compound  symmetry  case  method  remark  result
I6LiNa2Sb  P4/m  on the lattice of LiAg2SbI6  DFT-HSE06  -  calculated E_g 0.47 eV
Al2As6Ga3In  P3m1  +0.5% biaxial strain in the (11-20) plane  DFT (LDA)  doubtful: the gap is so narrow that the bands may be crossed or inverted  calculated E_g 0.11 eV
B2 RhY  Pm-3m  at 4 GPa  DFT-r2SCAN  without LO-TO splitting  ω_max(Γ) 156 cm^-1
PW2  I41/amd  -  DFT-PBE  -  calculated E_g 0.00 eV
ordered MoS0.5SeTe0.5  Pm  -  DFT (LDA)  doubtful  m_e* 0.67 m₀
BiGaO3  R3c  -  DFT-PBEsol  -  calculated E_g 3.03 eV
CGe5Si6  P3m1  -  PW91  -  average DOS within approximately ±0.4 eV of the Fermi level 0.079 states/eV per atom
TiWCN  P3  -  PW91  -  calculated E_g 0.00 eV
Hg4S3Te  I-42m  Fmm2 order  revPBE  doubtful: it includes the strain energy of another functional's geometry  ΔE relative to the P-4m2 configuration -0.261 meV per atom
CK  Immm  -  DFT-PBEsol  -  transverse sound velocity v_t of the polycrystalline aggregate 2.124 km s⁻¹; elastic Debye temperature θ_D 242.4 K
GeSiP2  P3m1  -  PBE+D3(BJ)  -  mass density 2.967 g/cm³; mean NN distance 2.294 angstrom; a 3.567 angstrom; lattice constant c 8.262 angstrom; P-site bond distance averaged over the first neighbor shell 2.274 angstrom
TiMoSSe3  P3m1  -  rev-vdW-DF2  -  enthalpy of formation -0.91 eV per atom
ordered InAs0.2Sb0.8  R3m  -  DFT-PBE  doubtful  average DOS within approximately ±0.2 eV of the Fermi level 0.038 states/eV per atom
Cr2MoN4Zr  P3m1  -  DFT-r2SCAN  not the ground state  net magnetization 0.71 μB/atom
CuFeC2O6  R-3  -2.25% biaxial strain in the (0001) plane  DFT-PBE  -  V/N 9.6 Å3/atom
PtSeTe  P3m1  +2.4% uniaxial strain along [11-20]  PW91  -  average DOS within approximately ±0.2 eV of the Fermi level 0.337 states/eV per atom; energy relative to the unstrained structure 4.316 meV per atom; stress along the uniaxial loading direction (positive for tension) 2.547 GPa